DFT results

crystal & space group & case & method & remark & result \\
\hline
cristobalite-like GeSe2 & I-42d & interstitial Cl & r²SCAN+rVV10 with HSE06 band edges & a lower state may be missing & highest stable charge 1 e; lowest stable charge -1 e \\
tungsten & Im-3m & [111] compression with full transverse and shear relaxation & r2SCAN & - & true compressive stress (at 12% compressive strain) 87.3 GPa; true compressive stress (at 14% compressive strain) 112.0 GPa; true compressive stress (at 16% compressive strain) 140.0 GPa \\
WCl3 & R-3 & - & optB88-vdW//rev-vdW-DF2 & has imaginary modes; open d shells are described poorly without a U; only collinear orders in a small cell were searched & net magnetic moment per formula unit 0.00 μB; largest atomic moment 0.36 μB \\
the gas-phase ligand exchange AlH(CH3)2 + Al(C2H5)3 → AlH(C2H5)(CH3) + Al(C2H5)2(CH3) & - & - & ωB97X-D3(BJ) & - & Al-C distance (new bond in the first product) 1.96 Å; Al-C Mayer bond order (new bond in the first product) 1.02; Hirshfeld charge on the Al in the first product 0.55 e; Al-C distance (new bond in the second product) 1.96 Å; Al-C Mayer bond order (new bond in the second product) 1.08; Hirshfeld charge on the Al in the second product 0.58 e \\
gas-phase dissociative ionization e⁻ + ZrCl4(NHMe2) → ZrCl4 + HNMe2⁺ + 2 e⁻ & - & - & ωB97M-V//ωB97X-D3(BJ) & not checked against measurements & thermochemical threshold energy at 0 K 9.30 eV \\
low-density amorphous structure of InGaZnO$_{4}$ at 5.24 grams per cubic centimetre & - & In atom (bonded to 5 O at 2.04 to 2.64 Å), undefected host, quenched structure no. 4 & LAK on r²SCAN geometries & such values missed their lab check, which had only other elements; a learned potential made the glass & quadrupole coupling C_Q of ¹¹⁵In -266 MHz \\
amorphous In-Ga-Zn-O (In:Ga:Zn = 3:1:1) & - & O atom (bonded to 2 In and 2 Zn; 3.58 Å from the defect) at an O vacancy (charge +2; the missing O was bonded to 1 In and 3 Zn; nearest metals Zn at 2.2 Å, Zn at 2.6 Å, In at 2.7 Å, Zn at 2.7 Å and Zn at 3.3 Å) & HSE06 on r²SCAN geometries & such values missed their lab check; a learned potential made the glass; the sign means little, as η is near 1 & quadrupole coupling C_Q of ¹⁷O -1.60 MHz \\
P substituting for Ir at the metastable form of the coincidence interface of IrAl(110) with O-terminated α-quartz SiO2(0001) & - & solute replacing the most compressed Ir atom, one per 1.27 nm², 10:6 surface-cell coincidence, 0° rotation, strain on SiO$_{2}$ 1.4% and -0.6% & r2SCAN & not checked against measurements; an idealized interface, with no sites tried inside the SiO2; the partner has distorted; the clean interface may be only metastable; the host has moments that may be an artifact & segregation energy from a substitutional site in bulk IrAl (negative if bound) -2.90 eV \\